DFT results

G0W0 with the Bethe-Salpeter equation (from r2SCAN) predicts that vanadium dioxyfluoride (Pnma) has a lowest direct exciton energy (G0W0+BSE) of 3.22 eV and a lowest singlet exciton binding energy based on G0W0 quasiparticle energies of 1.49 eV. G0W0 with the Wannier-Mott model (from r2SCAN) predicts that LiBiS2 (R-3m) has a lowest direct exciton energy (G0W0+BSE) of 2.14 eV.